Computed values

tetragonal ordered ZnSe0.8Te0.2 in I4/mmm, #139 | MACE-MPA-0 (machine-learned potential) | bulk modulus B0 63 GPa
TiCo5 in Cm, +1.5% biaxial strain in the (010) plane, other dimensions held | EAM (force field) | energy relative to the unstrained structure 5.675 meV/atom | mean in-plane stress (negative in compression) 4.859 GPa
tetragonal ordered Mg2Ir2GaSi0.5Ge0.5 in I4mm, #107 | DFT (r2SCAN) | formation energy from the elements -0.54 eV/atom
rhombohedral ordered Sn0.2Ge0.8Se0.8Te0.2 in R3m, #160 | r2SCAN+rVV10 | hole effective mass (harmonic mean over directions) 0.373 m_0